Relaxed structures from a DFT study of these cases:
- C on O's site with added F near the interface of amorphous SiO2 on amorphous InGaZnO4
- C on O's site near the interface of amorphous SiO2 on amorphous InGaZnO4

They can include metastable forms and reference structures, such as a clean host or a free molecule. Learned potentials proposed many of the starting structures, and made any amorphous part.

A periodic cell (CFGa20In20O149Si35Zn20, net moment 1 μB), relaxed in r2SCAN:
246
Lattice="11 0 0 0 11 0 0 0 26.3236" pbc="T T T"
O 6.887 4.574 0.008
O 4.766 10.327 0.021
Si 9.322 10.094 0.12
O 7.63 9.996 0.159
O 6.731 1.92 0.409
O 9.772 0.564 0.463
O 1.532 7.5 0.519
Zn 8.86 2.172 0.622
O 4.644 3.782 0.566
Zn 0.452 5.784 0.602
Ga 6.289 0.183 0.717
O 2.167 2.533 0.696
O 2.121 10.464 0.783
In 5.412 5.83 0.934
O 9.545 6.037 0.992
O 6.649 7.5 1.166
O 9.983 9.04 1.192
In 8.637 7.564 1.938
Ga 0.894 8.698 1.926
Zn 3.004 3.898 1.959
In 1.907 1.015 2.158
O 9.065 3.235 2.213
O 1.078 4.749 2.208
O 6.055 10.783 2.469
O 4.324 5.409 2.681
Zn 4.62 9.376 2.683
O 2.694 8.455 2.827
Ga 10.716 3.615 2.886
O 10.937 7.464 3.106
O 0.725 10.239 3.128
O 6.033 2.848 3.163
O 0.483 2.011 3.308
O 3.508 10.931 3.288
O 3.168 2.539 3.401
Zn 7.879 2.447 3.484
Zn 3.664 6.992 3.719
O 8.172 8.538 3.719
Ga 5.587 4.516 3.779
O 7.057 5.626 3.906
Zn 7.368 10.264 3.875
In 5.032 1.212 3.971
Zn 0.785 5.904 3.967
Ga 2.25 9.86 4.138
O 8.544 0.776 4.213
O 5.148 8.201 4.21
O 10.405 4.503 4.529
In 10.641 0.6 4.627
In 9.984 8.205 4.823
O 2.442 6.155 4.946
Zn 6.847 7.38 4.872
Ga 2.546 2.221 5.117
O 6.103 10.876 5.248
In 8.466 4.899 5.338
O 1.769 0.561 5.365
O 4.797 4.59 5.441
O 7.309 3.144 5.603
O 2.671 9.03 5.692
O 10.656 9.844 5.815
O 4.252 1.904 5.883
O 8.653 6.916 5.862
Zn 5.015 9.302 5.914
O 0.249 6.996 6.091
O 10.09 1.8 6.248
O 1.873 3.572 6.199
Ga 3.168 4.954 6.256
In 8.001 1.224 6.38
Zn 10.883 3.502 6.494
Ga 1.963 7.524 6.49
Ga 5.637 3.471 6.714
O 6.207 7.895 6.858
In 1.901 10.496 7.227
O 9.428 4.737 7.312
O 3.207 6.425 7.402
Ga 10.009 6.6 7.449
O 8.108 10.399 7.393
Ga 4.516 0.891 7.555
O 6.121 1.783 7.583
O 4.265 10.08 7.556
O 6.537 4.887 7.697
Zn 9.977 9.878 7.659
O 4.007 3.914 7.882
Ga 7.508 8.719 7.885
Zn 5.323 6.567 8.044
O 2.779 1.201 8.182
O 1.625 8.595 8.156
O 9.234 8.076 8.277
O 8.473 2.116 8.414
Ga 2.497 2.973 8.464
Ga 7.948 3.939 8.518
O 0.652 3.17 8.643
O 0.28 10.967 8.559
O 0.445 6.125 8.686
Zn 10.288 1.599 9.035
Ga 6.784 1.408 9.378
In 2.321 6.955 9.392
O 4.384 7.579 9.5
Ga 0.028 4.617 9.572
O 6.845 9.006 9.592
O 5.026 0.661 9.68
In 4.777 9.568 9.692
O 6.651 3.231 9.899
Zn 4.938 4.187 9.88
O 9.195 4.474 9.861
Zn 0.939 9.552 9.95
O 3.192 3.016 10.261
O 3.437 5.559 10.606
O 6.163 5.927 10.658
O 2.862 10.045 10.737
O 7.592 0.589 10.831
In 3.2 1.064 10.921
In 8.343 9.526 10.941
O 9.972 2.017 10.986
O 10.354 10.05 10.961
O 1.397 7.923 11.091
C 8.809 4.467 11.218
O 0.595 4.916 11.297
Ga 4.707 6.727 11.384
Ga 7.764 6.01 11.493
Zn 2.418 4.226 11.573
In 7.912 2.49 11.745
O 8.889 7.455 11.695
Ga 10.736 0.62 11.872
O 1.378 1.414 12.002
O 4.756 8.479 12.098
Zn 10.373 3.811 12.41
In 0.098 6.901 12.352
O 5.956 2.728 12.572
In 2.689 8.906 12.723
O 7.541 9.475 12.89
O 3.729 1.279 12.953
O 4.475 5.754 13.173
F 7.288 5.503 13.262
O 2.426 4.179 13.506
O 2.1 6.889 13.459
O 9.953 10.986 13.474
Si 5.197 1.62 13.564
O 10.183 5.524 13.629
Ga 5.747 9.222 13.583
O 5.965 0.196 13.673
Zn 8.489 7.938 13.683
Zn 7.936 0.172 13.791
O 10.397 8.326 13.793
O 1.373 10.09 13.803
In 1.948 2.059 13.945
O 8.295 2.079 13.922
O 10.858 2.719 13.935
Si 3.02 5.653 13.963
In 5.746 4.285 14.158
Si 10.849 9.816 14.225
O 4.071 9.275 14.522
O 6.645 7.864 14.594
O 5.006 2.501 14.888
Si 9.539 2.551 14.876
Si 9.755 5.461 15.183
O 9.12 4.001 15.482
O 3.353 5.662 15.549
O 8.641 6.624 15.509
O 6.275 5.366 15.747
Si 6.999 6.77 15.756
O 10.369 9.983 15.78
O 2.057 2.013 15.931
O 9.826 1.545 16.106
O 0.048 5.681 16.119
Si 4.061 9.728 16.095
O 5.383 10.641 16.284
O 2.739 10.535 16.53
O 7.904 10.862 16.453
Si 9.521 0.049 16.648
Si 2.447 1.033 17.124
O 4.37 3.792 17.11
Si 3.553 5.163 17.085
O 4.253 8.487 17.096
O 6.692 7.431 17.2
Si 6.511 0.234 17.251
O 6.301 1.83 17.419
Si 0.553 5.561 17.638
O 2.057 4.968 17.697
Si 5.252 7.538 17.941
O 3.762 1.456 17.993
Si 4.941 2.56 17.959
O 4.406 6.168 18.032
O 1.245 0.986 18.206
O 9.89 10.85 18.196
O 0.57 7.065 18.253
O 10.531 4.64 18.501
O 6.465 10.559 18.726
Si 10.905 0.785 19.054
O 10.065 2.15 19.283
O 5.334 3.104 19.442
O 5.678 8.13 19.396
O 2.6 8.193 19.59
Si 1.157 7.458 19.695
Si 10.311 3.659 19.767
Si 5.856 9.666 19.926
O 3.107 4.05 20.437
O 4.336 10.046 20.368
O 0.264 0.108 20.467
O 0.156 8.47 20.465
O 1.356 6.108 20.553
O 0.631 3.606 20.683
Si 4.686 3.884 20.683
O 9.083 4.176 20.711
O 5.251 5.396 20.868
Si 3.324 8.89 20.872
Si 1.768 4.65 21.085
Si 0.592 9.785 21.322
O 6.735 9.832 21.263
O 4.033 7.708 21.748
O 2.16 9.635 21.713
O 4.939 3.046 22.042
Si 5.005 6.453 22.069
Si 8.803 4.001 22.294
O 6.476 6.997 22.415
O 7.522 3.061 22.534
O 1.915 4.787 22.682
O 10.803 9.86 22.707
Si 6.741 10.396 22.801
O 6.056 0.861 22.89
O 8.892 8.068 22.869
Si 6.091 2.46 23.007
O 10.141 3.448 23.009
O 8.522 5.436 23.059
O 8.317 10.635 23.144
Si 7.835 6.917 23.241
O 4.373 5.61 23.332
Si 9.429 9.506 23.431
O 6.07 9.379 23.838
Si 2.924 5.093 23.891
O 5.774 2.921 24.528
Si 10.568 3.45 24.579
O 2.366 6.36 24.746
O 0.743 2.365 24.796
O 2.976 3.713 24.755
O 7.553 6.952 24.848
O 9.726 9.447 25.009
O 3 0.943 25.09
O 2.836 9.097 25.066
O 10.908 4.94 25.175
O 9.139 3.177 25.34
Si 2.254 2.387 25.403
In 8.706 5.287 25.627
Si 2.745 7.597 25.723
In 6.175 8.486 25.654
Si 3.163 10.498 25.868
Si 5.954 3.239 26.102
O 4.297 7.312 26.219

A periodic cell (CFGa20In20O149Si35Zn20, charge -1), relaxed in r2SCAN:
246
Lattice="11 0 0 0 11 0 0 0 26.3236" pbc="T T T"
O 4.755 10.314 0.029
Si 9.298 10.063 0.116
O 7.609 9.979 0.197
O 9.763 0.552 0.319
O 6.726 1.902 0.332
O 4.64 3.762 0.521
O 1.556 7.511 0.514
Zn 8.851 2.14 0.593
Zn 0.472 5.814 0.588
Ga 6.27 0.186 0.706
O 2.166 2.532 0.711
O 2.114 10.471 0.794
In 5.409 5.798 0.906
O 9.569 6.05 0.984
O 6.673 7.446 1.137
O 9.991 9.073 1.218
In 8.649 7.562 1.938
Ga 0.937 8.745 1.936
Zn 2.992 3.911 1.986
O 9.043 3.265 2.124
In 1.918 1.038 2.194
O 1.076 4.765 2.18
O 6.053 10.83 2.462
O 4.302 5.435 2.643
Zn 4.605 9.43 2.685
Ga 10.681 3.651 2.827
O 2.705 8.508 2.832
O 6.019 2.908 3.079
O 10.958 7.492 3.078
O 0.754 10.287 3.132
O 0.43 2.045 3.266
O 3.527 10.97 3.319
O 3.134 2.549 3.411
Zn 7.883 2.57 3.486
Ga 5.6 4.567 3.742
Zn 3.676 7.037 3.713
O 8.169 8.595 3.66
O 7.054 5.703 3.838
Zn 7.438 10.349 3.813
Zn 0.801 5.928 3.923
In 5.056 1.28 3.956
O 8.59 0.874 4.182
O 5.152 8.26 4.193
Ga 2.254 9.928 4.196
O 10.32 4.593 4.432
In 10.671 0.643 4.633
Zn 6.842 7.463 4.838
In 9.969 8.201 4.787
O 2.435 6.205 4.912
Ga 2.572 2.231 5.178
O 6.198 10.958 5.215
O 1.776 0.57 5.408
O 4.814 4.684 5.39
In 8.375 5.016 5.391
O 7.348 3.196 5.464
O 2.699 9.057 5.707
O 10.537 9.879 5.729
O 4.307 1.973 5.843
O 8.591 7.023 5.843
Zn 5.064 9.395 5.875
O 1.823 3.663 6.077
O 0.231 7 6.075
Zn 10.877 3.711 6.221
Ga 3.165 5.005 6.232
In 7.957 1.27 6.31
O 10.151 1.912 6.25
Ga 1.945 7.564 6.475
Ga 5.63 3.59 6.71
O 6.195 7.994 6.864
O 9.512 4.819 7.252
O 3.2 6.494 7.381
In 2.098 10.516 7.389
O 6.2 1.935 7.512
O 6.649 4.994 7.534
Ga 10.083 6.655 7.515
O 4.317 10.229 7.465
O 8.13 10.51 7.456
Ga 4.572 1.056 7.611
Zn 10.022 9.877 7.598
O 3.965 4.019 7.748
Ga 7.522 8.795 7.87
Zn 5.287 6.579 7.986
O 2.797 1.432 8.052
O 1.535 8.586 8.097
Zn 10.463 1.737 8.265
O 9.248 8.139 8.262
O 0.305 0.022 8.428
O 8.578 2.251 8.357
Ga 2.518 3.161 8.542
Ga 8.009 4.077 8.519
O 0.649 3.3 8.794
O 0.443 6.193 8.789
Ga 6.929 1.521 9.313
In 2.315 7.097 9.422
O 5.15 0.759 9.532
O 4.431 7.634 9.473
O 6.891 9.044 9.604
In 4.813 9.656 9.596
Ga 10.845 4.722 9.678
O 6.804 3.332 9.82
O 8.994 5.004 9.842
Zn 0.889 9.751 10.008
O 2.778 10.308 9.954
O 3.187 3.102 10.3
Zn 5.162 4.076 10.631
O 3.31 5.731 10.722
O 6.216 5.944 10.706
O 7.677 0.709 10.796
In 3.146 1.105 10.87
In 8.383 9.721 10.891
O 10.349 10.441 10.954
Ga 7.987 5.987 11.053
O 1.44 8.173 11.187
O 0.501 5.011 11.388
Ga 4.713 6.794 11.352
O 9.746 2.525 11.576
Zn 2.364 4.285 11.606
O 9.011 7.389 11.602
In 7.695 2.572 11.913
Ga 10.657 0.955 12.01
O 4.713 8.506 12.074
O 1.401 1.627 12.176
O 4.833 1.848 12.246
C 5.601 3.029 12.295
In 0.154 6.972 12.372
F 7.923 4.827 12.546
O 3.579 10.854 12.588
Zn 10.525 3.905 12.694
O 7.535 9.516 12.81
In 2.678 8.959 12.934
O 4.454 5.936 13.219
O 9.892 0.066 13.521
Si 4.54 0.79 13.49
Zn 8.491 7.932 13.488
O 2.4 4.264 13.57
O 2.021 6.955 13.559
Ga 5.735 9.071 13.554
O 10.196 5.565 13.708
Zn 7.842 0.194 13.81
O 10.332 8.393 13.753
O 5.862 10.97 13.914
In 5.635 4.188 14.049
Si 3.017 5.747 13.985
O 1.302 10.124 13.971
O 8.166 2.059 14.168
O 10.804 2.7 14.211
In 1.865 2.16 14.263
O 6.724 7.653 14.349
Si 10.762 9.874 14.262
O 3.857 1.651 14.633
O 4.084 9.036 14.681
Si 9.433 2.53 15.079
Si 9.761 5.455 15.26
O 9.087 4.028 15.612
O 6.356 5.246 15.558
O 3.352 5.733 15.581
O 8.657 6.61 15.598
Si 7.013 6.683 15.64
O 10.254 9.974 15.815
O 0.091 5.64 16.154
Si 3.97 9.578 16.216
O 9.68 1.534 16.328
O 1.636 1.932 16.274
O 5.312 10.424 16.48
O 7.825 10.763 16.527
O 2.682 10.468 16.585
Si 9.428 10.994 16.743
O 4.328 3.68 16.881
Si 3.571 5.103 17.049
O 6.543 7.425 16.994
Si 6.448 0.151 17.309
Si 2.313 0.909 17.276
O 6.178 1.753 17.313
O 4.051 8.345 17.253
O 2.105 4.925 17.729
Si 0.585 5.486 17.667
Si 4.849 2.512 17.877
Si 5.214 7.449 17.919
O 3.665 1.44 18.038
O 4.517 5.992 18.031
O 0.544 6.981 18.303
O 9.82 10.724 18.28
O 1.282 0.639 18.506
O 10.582 4.525 18.503
O 6.477 10.605 18.837
Si 10.832 0.623 19.177
O 10.07 2.046 19.297
O 5.275 3.17 19.301
O 5.758 8.071 19.328
O 2.575 8.075 19.637
Si 1.122 7.368 19.746
Si 10.34 3.552 19.768
Si 5.868 9.591 19.933
O 4.333 9.943 20.336
O 3.106 4.017 20.475
O 0.141 8.387 20.525
Si 4.694 3.863 20.627
O 1.291 6.01 20.594
O 0.024 0.007 20.655
O 0.654 3.483 20.695
O 9.113 4.104 20.693
O 5.253 5.372 20.847
Si 3.303 8.829 20.876
Si 1.747 4.564 21.12
O 6.72 9.721 21.288
Si 0.556 9.692 21.408
O 2.153 9.625 21.687
O 4.02 7.663 21.767
O 5.021 2.968 21.93
Si 4.989 6.401 22.069
Si 8.83 3.946 22.279
O 6.45 6.949 22.431
O 7.574 2.976 22.52
O 1.878 4.72 22.713
O 8.875 7.993 22.829
Si 6.778 10.337 22.801
O 6.096 0.804 22.874
O 10.874 9.671 22.852
Si 6.125 2.406 22.963
O 10.176 3.432 23
O 8.503 5.378 23.012
O 8.368 10.563 23.098
Si 7.824 6.848 23.229
O 4.35 5.535 23.305
Si 9.423 9.396 23.455
Si 2.902 5.065 23.901
O 6.112 9.35 23.865
O 5.758 2.906 24.462
Si 10.579 3.443 24.577
O 2.368 6.365 24.72
O 0.745 2.351 24.807
O 2.969 3.701 24.775
O 7.564 6.898 24.833
O 9.618 9.3 25.042
O 3.002 0.938 25.1
O 2.834 9.101 25.061
O 10.919 4.932 25.172
O 9.142 3.172 25.316
Si 2.251 2.376 25.425
In 8.716 5.262 25.654
Si 2.756 7.596 25.709
In 6.202 8.453 25.669
Si 3.156 10.493 25.881
Si 5.941 3.221 26.044
O 4.311 7.296 26.18
O 6.875 4.553 26.272

A periodic cell (CFGa20In20O149Si35Zn20, charge -1), relaxed in r2SCAN:
246
Lattice="11 0 0 0 11 0 0 0 26.3236" pbc="T T T"
O 6.917 4.561 0.022
Si 9.351 10.087 0.087
O 7.666 9.992 0.195
O 9.826 0.567 0.328
O 6.742 1.905 0.386
O 4.659 3.791 0.544
Zn 0.518 5.771 0.508
O 1.563 7.507 0.544
Zn 8.886 2.144 0.559
O 2.142 2.534 0.645
Ga 6.294 0.173 0.708
O 2.244 10.491 0.805
O 9.63 6.053 0.895
In 5.453 5.805 1.014
O 6.718 7.452 1.123
O 10.059 9.07 1.158
In 8.738 7.561 1.846
Zn 2.941 3.897 1.921
O 8.998 3.346 2.038
Ga 0.88 8.696 1.963
In 1.878 1.038 2.148
O 1.03 4.766 2.168
O 5.993 10.736 2.444
O 4.187 5.408 2.657
Zn 4.533 9.371 2.684
Ga 10.618 3.658 2.809
O 2.657 8.467 2.869
O 5.868 2.803 3.074
O 10.877 7.49 3.146
O 0.71 10.296 3.056
O 0.346 2.033 3.173
O 3.048 2.518 3.338
Zn 7.768 2.668 3.334
O 3.501 10.908 3.398
O 8.155 8.578 3.51
O 6.929 5.497 3.656
Zn 7.526 10.346 3.677
Ga 5.418 4.445 3.759
Zn 3.537 6.955 3.763
Zn 0.723 5.888 3.901
O 8.513 0.977 3.973
In 5.058 1.145 4.01
O 5.066 8.166 4.205
Ga 2.174 9.897 4.17
O 10.258 4.556 4.449
Zn 6.79 7.343 4.386
In 10.558 0.629 4.518
In 9.842 8.112 4.897
O 2.295 6.162 4.994
Ga 2.495 2.206 5.083
O 6.347 10.868 5.205
O 1.614 0.592 5.311
O 7.21 3.172 5.426
O 4.678 4.622 5.43
In 8.268 4.972 5.392
O 8.249 6.989 5.634
O 1.723 8.974 5.628
O 9.828 9.997 5.64
O 4.213 1.936 5.798
Zn 5.314 9.243 5.887
O 1.761 3.556 6.125
In 7.905 1.216 6.15
O 10.007 1.869 6.185
Zn 10.779 3.675 6.299
Ga 3.057 4.931 6.312
O 10.99 6.906 6.282
Ga 1.733 7.441 6.583
Ga 5.53 3.444 6.668
O 3.967 10.168 6.823
O 6.089 8.012 7.206
In 1.903 10.452 7.195
O 9.337 4.771 7.274
O 6.104 1.771 7.403
Ga 4.519 0.771 7.497
O 2.919 6.349 7.484
O 6.487 4.851 7.592
Zn 9.89 9.837 7.572
Ga 10.053 6.454 7.824
O 7.923 10.596 7.783
O 3.876 3.846 7.858
Ga 7.456 8.774 8.093
O 2.8 1.147 8.153
Zn 10.315 1.659 8.242
O 9.191 8.078 8.197
O 8.447 2.211 8.329
O 1.554 8.562 8.3
O 0.21 10.965 8.305
Zn 5.535 6.533 8.37
Ga 2.356 2.873 8.478
O 0.534 3.189 8.641
Ga 7.801 3.961 8.606
Ga 7.061 0.963 8.968
O 0.3 5.91 9.082
O 5.3 0.222 9.208
In 2.237 6.848 9.487
O 4.281 7.571 9.624
O 6.458 3.146 9.771
Zn 4.707 3.981 9.803
Ga 10.639 4.271 9.949
O 8.799 4.921 9.903
O 7.013 8.761 9.894
Zn 1.048 9.59 9.997
In 4.951 9.434 10.141
O 3.036 2.926 10.251
O 6.211 5.981 10.331
O 7.755 0.527 10.642
O 3.416 5.427 10.673
Ga 7.941 6.298 10.839
O 10.539 10.437 10.834
O 9.925 2.609 10.932
O 3.003 10.149 10.915
In 8.631 9.591 10.981
O 1.47 7.991 11.17
In 3.249 1.143 11.284
Ga 4.766 6.585 11.38
O 9.223 7.487 11.351
In 7.329 2.387 11.484
Zn 2.181 4.12 11.593
O 0.344 4.851 11.596
Ga 10.688 1.091 11.672
O 5.198 1.842 11.944
O 1.359 1.753 12.087
O 4.869 8.423 12.143
In 0.193 6.874 12.388
Zn 9.885 3.913 12.71
F 7.421 6.139 12.671
In 2.74 8.926 12.823
O 7.638 9.481 12.827
O 4.681 5.687 13.128
O 9.929 0.212 13.273
C 8.03 3.283 13.275
O 2.271 6.838 13.423
O 3.469 0.909 13.516
Si 5.011 1.441 13.543
O 2.54 4.16 13.517
Zn 8.504 7.789 13.49
O 10.33 8.484 13.572
Ga 5.86 9.204 13.623
Zn 7.972 0.257 13.712
O 1.336 10.149 13.735
O 6.016 0.148 13.777
O 9.998 5.776 13.776
Si 3.217 5.598 13.921
In 6.304 4.364 14.045
Si 10.779 9.973 14.019
In 1.868 2.177 14.138
O 10.841 2.849 14.193
O 8.248 2.181 14.341
O 5.204 2.663 14.53
O 4.138 9.198 14.574
O 6.835 7.976 14.663
Si 9.59 2.693 15.193
Si 9.79 5.608 15.367
O 3.483 5.685 15.518
O 10.291 10.123 15.584
O 6.365 5.521 15.69
O 9.197 4.147 15.785
O 8.739 6.75 15.848
Si 7.1 6.907 15.863
O 2.034 2.131 16.138
O 0.205 5.754 16.126
Si 4.075 9.736 16.119
O 9.845 1.611 16.35
O 5.408 10.623 16.339
O 2.778 10.61 16.5
O 7.937 10.847 16.544
Si 9.546 0.049 16.665
O 4.495 3.779 17.044
Si 3.677 5.156 17.03
Si 2.501 1.06 17.211
O 4.185 8.526 17.18
Si 6.539 0.226 17.291
O 6.667 7.575 17.264
O 6.359 1.831 17.416
Si 0.693 5.555 17.643
O 2.191 4.96 17.676
O 3.845 1.475 18.043
Si 5.02 2.581 17.963
O 4.489 6.156 18.024
Si 5.224 7.586 17.986
O 10.032 10.734 18.166
O 0.67 7.046 18.291
O 1.378 0.889 18.365
O 10.668 4.597 18.472
O 6.466 10.585 18.781
Si 10.962 0.71 19.077
O 10.135 2.095 19.248
O 5.411 3.162 19.431
O 5.633 8.153 19.46
Si 10.382 3.611 19.722
Si 1.231 7.435 19.738
O 2.656 8.204 19.65
Si 5.862 9.687 19.973
O 3.132 3.963 20.445
O 0.204 0.057 20.527
O 0.212 8.416 20.524
O 4.36 10.09 20.454
O 9.125 4.129 20.631
O 1.447 6.069 20.56
O 0.666 3.572 20.69
Si 4.717 3.883 20.683
O 5.202 5.42 20.875
Si 3.356 8.919 20.934
Si 1.813 4.601 21.095
O 6.776 9.832 21.285
Si 0.609 9.752 21.369
O 4.044 7.737 21.826
O 2.181 9.663 21.754
O 4.994 3.038 22.031
Si 5.007 6.464 22.093
Si 8.841 3.979 22.219
O 6.492 6.986 22.395
O 7.566 3.033 22.481
O 1.957 4.775 22.688
O 8.899 8.053 22.812
O 10.846 9.804 22.768
Si 6.789 10.392 22.821
O 6.096 0.853 22.922
O 10.176 3.433 22.939
Si 6.143 2.456 23
O 8.552 5.421 22.955
O 8.369 10.633 23.142
Si 7.864 6.886 23.198
O 4.401 5.613 23.361
Si 9.439 9.463 23.427
O 6.14 9.354 23.847
Si 2.953 5.084 23.91
O 5.833 2.949 24.51
Si 10.594 3.425 24.509
O 0.771 2.338 24.714
O 3.011 3.688 24.737
O 2.396 6.338 24.789
O 7.597 6.901 24.804
O 9.684 9.347 25.006
O 3.026 0.931 25.05
O 10.942 4.906 25.111
O 2.859 9.084 25.073
O 9.158 3.151 25.258
Si 2.266 2.366 25.362
In 8.725 5.238 25.608
In 6.218 8.449 25.656
Si 2.783 7.593 25.756
Si 3.216 10.498 25.846
Si 5.973 3.241 26.096
O 4.329 7.307 26.26
O 4.827 10.319 26.258

A periodic cell (CFGa20In20O149Si35Zn20, charge +1), relaxed in r2SCAN:
246
Lattice="11 0 0 0 11 0 0 0 26.3236" pbc="T T T"
O 6.87 4.553 0.021
O 7.62 9.969 0.142
Si 9.317 10.089 0.088
O 4.706 10.287 0.154
O 9.742 0.562 0.445
O 6.705 1.906 0.383
O 1.552 7.478 0.504
Zn 8.833 2.165 0.614
O 4.622 3.773 0.577
Zn 0.46 5.798 0.573
Ga 6.287 0.167 0.699
O 2.145 2.504 0.722
O 2.036 10.408 0.798
In 5.412 5.813 0.942
O 9.558 6.041 1.001
O 6.641 7.495 1.179
O 10.007 9.051 1.159
In 8.646 7.59 1.902
Ga 0.947 8.762 1.853
Zn 3.026 3.89 1.956
In 1.906 1.018 2.182
O 9.09 3.281 2.165
O 1.112 4.766 2.183
O 6.116 10.836 2.475
Zn 4.665 9.41 2.599
O 4.344 5.433 2.702
Ga 10.736 3.651 2.846
O 2.758 8.478 2.784
O 0.022 7.504 3.066
O 0.758 10.263 3.14
O 6.061 2.901 3.163
O 0.485 2.054 3.315
O 3.554 10.962 3.256
O 3.187 2.567 3.423
Zn 7.912 2.537 3.458
Zn 3.726 7.043 3.724
O 8.227 8.598 3.671
Ga 5.622 4.566 3.791
Zn 7.473 10.345 3.82
O 7.088 5.682 3.896
Zn 0.885 5.949 3.879
In 5.071 1.249 3.951
Ga 2.309 9.858 4.087
O 8.617 0.886 4.217
O 5.198 8.282 4.184
O 10.435 4.569 4.493
In 10.698 0.65 4.649
Zn 6.904 7.462 4.817
In 10.051 8.225 4.763
O 2.493 6.181 4.948
Ga 2.612 2.25 5.156
O 6.239 10.965 5.244
O 1.808 0.6 5.354
In 8.493 4.99 5.352
O 4.861 4.66 5.472
O 7.37 3.233 5.584
O 2.735 9.059 5.65
O 8.7 6.988 5.827
O 10.574 9.899 5.767
O 4.329 1.945 5.875
Zn 5.103 9.394 5.867
O 0.312 7.063 6.096
O 1.905 3.608 6.238
In 7.974 1.27 6.314
O 10.156 1.901 6.314
Zn 10.916 3.692 6.311
Ga 3.217 4.984 6.274
Ga 2.034 7.565 6.476
Ga 5.722 3.551 6.721
O 6.28 7.998 6.824
In 2.076 10.524 7.191
O 9.517 4.828 7.329
O 3.298 6.477 7.391
Ga 10.098 6.676 7.46
O 4.341 10.167 7.507
O 8.168 10.582 7.549
Ga 4.596 0.998 7.608
O 6.221 1.895 7.565
Zn 10.064 9.899 7.639
O 6.567 4.943 7.779
O 4.019 3.934 7.9
Ga 7.563 8.839 7.853
Zn 5.395 6.649 7.985
O 2.83 1.287 8.127
O 1.747 8.644 8.138
O 9.281 8.168 8.204
Zn 10.432 1.694 8.329
O 0.407 0.025 8.411
O 8.565 2.282 8.478
Ga 2.462 3.018 8.495
Ga 7.99 4.072 8.677
O 0.632 3.268 8.795
O 0.502 6.2 8.752
Ga 6.96 1.439 9.327
In 2.433 7.017 9.367
O 4.517 7.613 9.507
O 5.165 0.72 9.568
Ga 10.858 4.738 9.624
O 6.928 9.03 9.58
In 4.867 9.63 9.644
Zn 4.922 4.134 9.803
O 6.682 3.262 9.993
O 9.021 4.94 9.988
Zn 1.109 9.814 9.953
O 3.215 3.049 10.272
O 3.568 5.576 10.598
O 3.031 10.234 10.74
O 7.71 0.611 10.817
O 6.444 6.053 10.793
In 8.511 9.615 10.828
O 10.452 10.414 10.806
Ga 8.185 6.263 10.997
O 1.614 8.143 11.024
In 3.495 1.203 11.101
O 9.378 7.615 11.114
O 0.554 5.042 11.345
Ga 4.861 6.733 11.363
O 9.662 2.488 11.478
Zn 2.387 4.28 11.521
Ga 10.631 0.94 11.822
In 7.568 2.472 11.868
O 1.339 1.648 11.964
In 0.242 7.078 12.089
O 4.772 8.445 12.138
O 5.453 2.024 12.182
Zn 10.429 3.864 12.573
In 2.779 9.064 12.736
O 7.566 9.307 12.729
F 7.028 4.237 12.855
O 8.634 6.079 13.024
O 4.47 5.742 13.195
O 3.518 0.785 13.261
O 9.925 10.95 13.35
O 2.046 6.872 13.394
O 2.408 4.158 13.464
Zn 7.938 0.055 13.616
Si 5.045 1.281 13.579
C 9.49 5.313 13.574
Ga 5.755 9.086 13.62
O 10.392 8.248 13.671
Zn 8.498 7.993 13.784
O 1.323 10.065 13.807
O 5.978 10.962 13.793
Si 2.971 5.649 13.918
In 1.83 2 13.981
O 8.166 1.956 13.978
O 10.783 2.677 14.142
Si 10.789 9.78 14.129
In 5.524 4.234 14.292
O 4.05 9.119 14.592
O 6.751 7.884 14.69
O 5.093 2.35 14.767
Si 9.395 2.431 14.953
Si 9.535 5.342 15.468
O 3.313 5.61 15.517
O 8.918 3.855 15.635
O 10.175 9.854 15.649
O 6.304 5.387 15.683
O 2.141 2.102 15.936
O 8.603 6.59 15.922
Si 6.962 6.796 15.897
O 10.995 5.475 16.116
Si 3.965 9.671 16.135
O 9.688 1.395 16.151
O 5.294 10.556 16.36
O 2.669 10.566 16.477
O 7.817 10.671 16.615
Si 9.425 10.884 16.659
O 4.43 3.751 16.992
Si 3.511 5.074 17.048
Si 2.431 1.063 17.105
O 4.041 8.464 17.198
Si 6.426 0.138 17.33
O 6.492 7.454 17.275
O 6.273 1.753 17.423
Si 0.538 5.394 17.648
O 2.034 4.789 17.653
Si 4.937 2.535 17.937
O 3.733 1.462 18.005
O 4.293 6.093 18.035
Si 5.056 7.514 18.02
O 1.197 1.043 18.139
O 0.561 6.906 18.236
O 9.967 10.672 18.153
O 10.513 4.474 18.498
O 6.298 10.527 18.825
Si 10.906 0.686 19.007
O 9.998 1.997 19.303
O 5.306 3.143 19.393
O 5.502 8.084 19.474
Si 1.07 7.331 19.709
O 2.525 8.05 19.659
Si 10.284 3.505 19.782
Si 5.695 9.621 20.012
O 3.076 4.037 20.428
O 0.054 8.367 20.428
O 0.362 10.994 20.377
O 4.176 9.98 20.468
O 1.206 5.979 20.574
O 0.621 3.449 20.681
Si 4.658 3.872 20.666
O 9.066 4.066 20.708
O 5.232 5.375 20.876
Si 3.215 8.77 20.953
Si 1.71 4.544 21.099
Si 0.506 9.681 21.288
O 6.597 9.776 21.331
O 3.958 7.617 21.828
O 2.024 9.445 21.803
O 4.922 3.007 22.003
Si 4.967 6.389 22.109
Si 8.776 3.936 22.295
O 7.498 2.994 22.548
O 6.419 6.966 22.474
O 10.638 9.891 22.603
O 1.881 4.692 22.693
O 5.956 0.838 22.936
O 8.833 8.033 22.866
Si 6.612 10.362 22.858
Si 6.046 2.437 23.009
O 10.124 3.408 23.012
O 8.487 5.388 23.021
Si 7.808 6.858 23.245
O 8.183 10.583 23.212
O 4.352 5.504 23.346
Si 9.337 9.484 23.417
Si 2.891 5.024 23.897
O 5.912 9.371 23.901
O 5.727 2.938 24.52
Si 10.546 3.417 24.582
O 2.348 6.319 24.724
O 0.707 2.32 24.824
O 2.94 3.66 24.782
O 7.558 6.904 24.859
O 9.72 9.441 24.979
O 2.972 0.894 25.141
O 2.838 9.065 25.076
O 10.892 4.905 25.18
O 9.106 3.161 25.329
Si 2.218 2.34 25.428
In 8.702 5.255 25.659
Si 2.752 7.551 25.697
In 6.169 8.433 25.66
Si 3.126 10.448 25.91
Si 5.923 3.23 26.095
O 4.304 7.258 26.184
